formula	symmetry	functional	formation energy from the elements [eV/atom]
Nd2GeB2O8	No. 60	r²SCAN	-2.97
SnLa3Sb	No. 65	r²SCAN+rVV10	-1.06
Y3Te2	No. 166	r²SCAN+rVV10	-1.21
Pt4Pd4W	No. 139	r²SCAN	-0.18